DFT results

1. Co<sub>6</sub>Al<sub>5</sub>CdSi<sub>3</sub> in P31m, #157, dopants on mutually distant sites: r²SCAN (remark: doubtful) pair association energy (negative favors association) -0.017 eV
2. AuCu<sub>5</sub>AgIn<sub>2</sub> in Cm, #8: PET-OMat-S (machine-learned potential) v<sub>t</sub> (polycrystal) 1.615 km/s, elastic-constant Debye temperature T<sub>D</sub> 218.3 K
3. Al5GaN5P in R3: r²SCAN electron band mass 0.27 m_0
4. Y2AgCu4Ga3 in P-4m2, neutral Ga vacancy (5-fold site), 30-atom cell, from the pure elements: r²SCAN ΔE<sub>f</sub> 1.4 eV
5. NiCr<sub>2</sub>TiO<sub>6</sub> in R3, #146, neutral O vacancy (V<sub>O</sub>) (site 1 of 2), simulation box of 40 atoms: r²SCAN mean outward NN displacement Δr around the defect -0.008 Å, maximum change in position of a host atom 0.109 Å
6. Ta<sub>2</sub>V<sub>2</sub>C<sub>3</sub> in P-1, #2: HSE density of states N(E) averaged over approximately E<sub>F</sub> ± 0.4 eV 0.363 states/eV per atom
7. MgZnGa in P-6m2, #187: r²SCAN density of states N(E) averaged over approximately E<sub>F</sub> ± 0.2 eV 0.290 states/eV per atom, average electron speed at the Fermi level 11.82 10⁵ m/s
8. Cu<sub>2</sub>CoSiO<sub>5</sub> in C2/m, #12: MS-PBEl calculated bandgap 0.0 eV
9. Zn<sub>7</sub>S<sub>2</sub>Te<sub>5</sub> in R3m, #160, neutral Te-on-Zn antisite defect (Te<sub>Zn</sub>) (site 7 of 7), simulation box of 42 atoms: DFT-LDA calculated maximum bandgap in the neighbourhood of the Fermi energy 0.239 eV, calculated E<sub>LUMO</sub> − E<sub>HOMO</sub> 0.239 eV
10. HfZrBi in I4mm, #107, (110) facet, 5.3 Å thin film: HISS calculated bandgap 0.0 eV
11. Pt<sub>5</sub>Pd<sub>3</sub> in P4/mmm, #123, (110) facet, 5.9 Å thin film: optB88-vdW E<sub>vac</sub> − E<sub>F</sub> 5.7 eV
12. Mn<sub>2</sub>Au<sub>9</sub>Ag in P4/mmm, #123, Pd replacing Au (Pd<sub>Au</sub>) (site 4 of 4), 1 out of 18: r²SCAN (remark: not the ground state) density of states N(E) averaged over approximately E<sub>F</sub> ± 0.4 eV 0.342 states/eV per atom, degree of spin polarisation around E<sub>F</sub> -21.00 %, total magnetic moment per cell 18.87 Bohr magnetons, largest atomic spin magnetic moment 4.490 Bohr magnetons
13. La<sub>2</sub>Rh<sub>3</sub>ZnSi<sub>4</sub> in P-4m2, #115, neutral Zn-on-Si antisite defect (Zn<sub>Si</sub>) (site 1 of 3), simulation box of 40 atoms: r²SCAN mean outward NN displacement Δr around the defect 0.088 Å, maximum change in position of a host atom 0.097 Å
14. WRh<sub>2</sub>Co, (100)-oriented slab, ~8 Å thick ({0001} of the parent hexagonal lattice): GAM (remark: doubtful) E<sub>vac</sub> − E<sub>F</sub> 4.9 eV
15. Ca<sub>6</sub>Sn<sub>2</sub>O in Fm-3m, #225, (111) facet, 11.2 Å thin film: PBEsol+D3(BJ) E<sub>vac</sub> − E<sub>F</sub> 3.4 eV
16. TaNb<sub>2</sub>Ag<sub>6</sub> in R-3m, #166: GGA-PBEsol heat of formation 0.2 eV/atom
17. La<sub>2</sub>NiAu<sub>2</sub> in C2/m, #12, (010) facet, 4.0 Å thin film: GGA-PBEsol density of states N(E) averaged over approximately E<sub>F</sub> ± 0.2 eV 0.747 states/eV per atom
18. H<sub>2</sub>HgNCl in Pmma, #51, neutral N self-interstitial (N<sub>i</sub>), simulation box of 40 atoms: HSE06+D3(BJ) calculated E<sub>LUMO</sub> − E<sub>HOMO</sub> 2.509 eV, total magnetic moment per cell 1 Bohr magnetons, largest atomic spin magnetic moment 0.343 Bohr magnetons
19. Tl<sub>2</sub>Cr<sub>2</sub>PbO<sub>8</sub> in R-3m, #166, neutral Cr-on-Tl antisite defect (Cr<sub>Tl</sub>), 26-atom supercell, referenced to the pure elements: r2SCAN+rVV10 ΔE<sub>f</sub> 0.9 eV
20. Ge<sub>2</sub>C in I4<sub>1</sub>/amd, #141, (110) facet, 11.0 Å thin film: HSE E<sub>vac</sub> − E<sub>F</sub> 5.2 eV
21. MgBiO<sub>3</sub> in R-3, #148, (11-20) facet, 5.6 Å thin film: MS0 electron affinity (EA) 4.7 eV
22. La<sub>2</sub>Ag<sub>2</sub>O<sub>5</sub> in C2/m, #12, (100) facet, 18.4 Å thin film: r2SCAN+D3(BJ) E<sub>surf</sub> 0.9 J/m^2
23. AlB2-type TaB2 in P6/mmm, (11-20) surface, 6.2 Å film: BLYP (remark: doubtful: it includes the strain energy of another functional's geometry) E<sub>surf</sub> 1.5 J/m^2
24. Sr<sub>2</sub>Pd<sub>3</sub>CuZn<sub>4</sub> in P-4m2, #115, Au replacing Zn (Au<sub>Zn</sub>) (site 3 of 3), Au doping level: 12.5%: GGA-PBEsol density of states N(E) averaged over approximately E<sub>F</sub> ± 0.4 eV 0.387 states/eV per atom
25. wurtz-stannite Cu<sub>2</sub>HgSiS<sub>4</sub>, Re replacing Hg (Re<sub>Hg</sub>), 1 out of 4: r²SCAN substitution energy E<sub>sub</sub> 3.0 eV
26. Zn<sub>2</sub>TiO<sub>4</sub> in P4<sub>3</sub>22, #95, vanadium replacing Ti, 1 out of 4: GGA-PBEsol total magnetic moment per cell 1 Bohr magnetons, largest atomic spin magnetic moment 0.775 Bohr magnetons
27. AlB<sub>2</sub>PAs<sub>2</sub> in Imm2, #44, (100) facet, 5.3 Å thin film: SCAN E<sub>vac</sub> − E<sub>F</sub> 5.5 eV
28. Tl2CrF6 in P-3m1, (11-20) surface, 8.7 Å film: WC E<sub>vac</sub> − E<sub>F</sub> 5.9 eV
29. V2WSi2, (100) film, about 10 Å thick (on the ordered crystal's own axes), with Ta for the outermost V: HSE calculated bandgap 0.0 eV
30. CoNi<sub>2</sub>Cu in R-3m, #166: r²SCAN cell volume per atom 11 Å^3/atom
31. In<sub>3</sub>GaP<sub>2</sub>As<sub>2</sub> in Fmm2, #42, neutral Ga self-interstitial (Ga<sub>i</sub>), simulation box of 32 atoms: r²SCAN maximum change in position of a host atom 0.103 Å
32. triclinic AgSeO3 in No. 2: HSE06+D3(BJ) calculated E<sub>g</sub> (direct) 0.932 eV